{"compound": "hexagonal C2SiW", "space_group": "P63mc", "system": "(11-20) facet, 7.7 Å film", "method": "PBEsol", "work function [eV]": 4.74}
{"compound": "trigonal C4Ge2Si5Sn", "space_group": "P3m1", "system": "neutral Ge-site vacancy (V_Ge) (3-fold site), 48-atom cell", "method": "PBE", "mean outward shift of the defect site's first shell of neighbours [Å]": -0.454, "largest shift of a host atom [Å]": 0.498}